DFT (PBEsol) gives AuPt(11-20) surface (P-6m2) (9.7 Å slab) a surface energy of 1.63 J/m2.
r2SCAN meta-GGA predicts that Co2Fe(11-20) surface (P-6m2) (6.1 Å slab) (remark: doubtful: it includes the strain energy of another functional's geometry) has a surface energy of 2.00 J/m2.
DFT (PBE) predicts that the (10-10) surface of nickeline (NiAs) (P63/mmc) (12.7 Å film) has a surface energy of 0.78 J/m2.
DFT (PBEsol) predicts that NbYO4(001) surface (P2_1) (15.8 Å slab) has a surface energy of 1.81 J/m2.
DFT-LDA predicts that the (010) surface of SnSiO4 (Cmmm) (6.5 Å film) (remark: doubtful: it includes the strain energy of another functional's geometry) has a surface energy of 1.33 J/m2.
DFT (PBEsol) gives the (001) surface of Ni2Cu5 (C2/m) (14.9 Å film) a surface energy of 2.17 J/m2.
When In (I4/mmm) is measured, the mean surface energy is 0.674 J/m² (high temperature, near melting point). DFT (PBEsol) predicts that hcp In(0001) surface (13.2 Å slab) has a surface energy of 0.47 J/m2.
SevenNet-l3i5 (machine-learned potential) gives ordered AlP0.5As0.5(11-20) surface (P3m1) (7.9 Å slab) a surface energy of 0.73 J/m2.
PET-OMat-S (machine-learned potential) predicts that rutile GeO2(110) surface (15.7 Å slab) has a surface energy of 0.84 J/m2.
r2SCAN meta-GGA gives InLiO2(11-20) surface (R-3m) (9.5 Å slab) (remark: doubtful: it includes the strain energy of another functional's geometry) a surface energy of 1.56 J/m2.
MACE-MPA-0 (machine-learned potential) gives ordered Ta0.5Nb0.5N(10-10) surface (P-3m1) (5.0 Å slab) a surface energy of 2.10 J/m2.
Experiment gives Cu (fcc, Fm-3m) a mean surface energy of 1.75 J/m². LDA (VWN) predicts that the (110) surface of Cu (Fm-3m) (7.6 Å film) (remark: doubtful: it includes the strain energy of another functional's geometry) has a surface energy of 2.13 J/m2.
PET-OMAD-S (machine-learned potential) gives TiGeO4(010) surface (Cmmm) (6.5 Å slab) a surface energy of 0.76 J/m2.
PBE+D3(BJ) gives the (110) surface of zinc-blende CdTe (F-43m) (4.7 Å film) (remark: doubtful: it includes the strain energy of another functional's geometry) a surface energy of 0.32 J/m2.
DFT (PBE) gives chalcopyrite SnZnP2(110) surface (I-42d) (4.0 Å slab) (remark: doubtful: it includes the strain energy of another functional's geometry) a surface energy of 0.63 J/m2.
r2SCAN meta-GGA gives ZrN(10-10) surface (P6_3/mmc) (8.2 Å slab) (remark: doubtful: it includes the strain energy of another functional's geometry) a surface energy of 2.19 J/m2.